Calculated properties

Q: What does GGA-PBEsol give for Cs6TeSO8F2 (F-43m)?
A: The mean electron effective mass is 0.96 electron masses.

Task: estimate the HSE result for Cu substituting for Ir in Mg4IrZn (I4/mcm) (1-in-8 replacement).
Answer: density of states within about 0.4 eV of the Fermi level 0.346 states/eV per atom

Q: What does optB86b-vdW give for Te substituting for Al in zinc-blende AlP (F-43m) (3.7% Te doping) (remark: doubtful)?
A: The calculated widest gap near the Fermi level is 0.312 eV.
When undoped AlP (F-43m) is measured, the band gap is 2.45 eV (300 K, indirect).

Task: estimate the LDA result for the (010) Rb2HOBr surface (P21/m) (d_slab = 8.8 Å).
Answer: ionization potential 5.0 eV

Task: estimate the r²SCAN result for Ru3Co3Ge2Si4 (Amm2).
Answer: density of states within about 0.4 eV of the Fermi level 0.298 states/eV per atom, spin polarisation near the Fermi level 43.60 % and largest spin moment on one atom 1.075 μB

Q: What does GGA-PBEsol give for the (100) surface of Pr2Fe2O3Se2 (I4/mmm) (3.9 Å film)?
A: The surface energy is 0.7 J/m².

Q: What does rev-vdW-DF2 give for a sheet of Hf3S3Se2Te (Cm) (1 layer)?
A: The formation energy is -1.4 eV per atom.

Task: estimate the r²SCAN result for the (010) RbCaBrI2 surface (P21/m) (d_slab = 6.9 Å).
Answer: electron affinity 2.2 eV

Task: estimate the HSE12s result for the (11-20) Co2AgCu surface (R3m) (d_slab = 5.2 Å).
Answer: net magnetic moment 1.1 μB per atom

Task: estimate the r²SCAN result for Ge substituting for Sb in Sc4CuC2Sb (P-6m2) (1-in-4 replacement) (remark: doubtful: the cells may differ in a second way, such as a distortion that only some of them made, so their differences needn't come from the stated change).
Answer: mean distance from the doped site to its 12 nearest neighbours 3.205 Å

Task: estimate the HSE result for Au substituting for Cu in α-CuI2O6 (1-in-4 replacement).
Answer: calculated gap between filled and empty levels 2.085 eV, net spin moment of the cell 2 μB and largest spin moment on one atom 0.768 μB

Task: estimate the GGA-PBEsol result for a (11-20) surface slab of Ni3GeSi (thickness ≈ 8 Å, indices referred to the ordered cell, Ti substituted for the outermost Ge).
Answer: work function 4.9 eV

Q: What does GGA-PBEsol give for a neutral Zr vacancy in ZrNbCN (P3m1) (36 atoms/cell)?
A: The density of states within about 0.4 eV of the Fermi level is 0.320 states/eV per atom.

Task: estimate the r²SCAN+D3(BJ)+SOC result for Cd substituting for Au (8-fold site) in Zr4NbAu3 (P4/mmm) (1-in-12 replacement) (remark: doubtful: it includes the strain energy of another functional's geometry).
Answer: substitution energy 1.0 eV

Task: estimate the LDA result for SrCd2Ge2 (I4/mmm) (remark: doubtful: it includes the strain energy of another functional's geometry).
Answer: formation energy -0.3 eV per atom

Task: estimate the r²SCAN result for the (11-20) surface of Co3NiCu2 (P-6m2) (4.9 Å film).
Answer: mean distance to the nearest neighbour 2.379 Å, distance between the film's outermost nuclei 3.635 Å and shortest distance between two atoms 2.356 Å

Task: estimate the r²SCAN result for the (10-10) surface of Pt2Si3 (P63/mmc) (10.1 Å film).
Answer: work function 5.0 eV

Q: What does SevenNet-0 (machine-learned potential) give for Cr2Rh3Pt4 (C2/m) (remark: not the ground state; without LO-TO splitting)?
A: The highest zone-center phonon frequency is 184 cm⁻¹.

Q: What does r²SCAN+D3(BJ) give for a 2D sheet of ordered HfS0.5Se1.5 (Pmn21) (thickness of 2 layers)?
A: The mean electron effective mass is 0.38 electron masses.

Task: estimate the r²SCAN result for a (010) surface slab of AcLaS4 (thickness ≈ 8 Å, indices referred to the ordered cell, Y substituted for the outermost Ac).
Answer: calculated band gap 1.5 eV

Q: What does PET-OMat-S (machine-learned potential) give for the (001) Hf2Ta3 surface (C2/m) (d_slab = 8.7 Å)?
A: The surface energy is 1.9 J/m².

Task: estimate the HSE result for the (100) Cs2IrCl4Br2 surface (I4/mmm) (d_slab = 11.1 Å) (remark: doubtful: the cells may be in different spin or electronic states, so their differences needn't come from the stated change).
Answer: electron affinity 6.1 eV

Task: estimate the r²SCAN result for InGa5AlSb7 (Cm).
Answer: lattice constant a 31.31 Å, lattice constant b 4.385 Å and lattice constant c 6.195 Å

Q: What does r²SCAN give for the (010) MgSbSe2Br surface (C2/m) (d_slab = 7.9 Å)?
A: The electron affinity is 4.0 eV.

Task: estimate the GGA-PBEsol result for the (100) Sc2ZrAl5 surface (I4/mmm) (d_slab = 6.1 Å).
Answer: surface energy 1.5 J/m²

Task: estimate the PET-OMat-S (machine-learned potential) result for NaFeO6I (P312) (remark: without LO-TO splitting).
Answer: highest zone-center phonon frequency 656 cm⁻¹

Task: estimate the PBEsol+DMFT result for a neutral Ti vacancy (site 2 of 3) in ZrTi6VN4 (Amm2) (24 atoms/cell).
Answer: largest lasting moment of a d shell in the paramagnet 0.266 μB and largest instantaneous moment of a d shell 1.896 μB

Task: estimate the r²SCAN+rVV10 result for Te substituting for I in beta-CuI (P-3m1) (1-in-18 replacement).
Answer: net spin moment of the cell 0.996 μB and largest spin moment on one atom 0.161 μB

Q: What does r²SCAN give for MnCoFe2Pd6Ni6 (I4mm)?
A: The density is 9.901 g/cm³, the mean distance to the nearest neighbour is 2.534 Å, the lattice constant a is 5.306 Å, the lattice constant c is 14.49 Å, the mean distance from Mn to its 12 nearest neighbours is 2.608 Å and the mean distance from Co to its 12 nearest neighbours is 2.582 Å.

Task: estimate the GGA-PBEsol result for Sr3Mg3Sn2O (P1).
Answer: longitudinal speed of sound in a polycrystal 3.966 km/s, transverse speed of sound in a polycrystal 2.316 km/s and elastic Debye temperature 259.4 K

Q: What does GGA-PBEsol give for the (001) VB3 surface (C2/m) (d_slab = 11.0 Å)?
A: The surface energy is 3.9 J/m².

Q: What does PET-OMat-S (machine-learned potential) give for YCoGe2 (Cmcm)?
A: The formation energy is -0.6 eV per atom.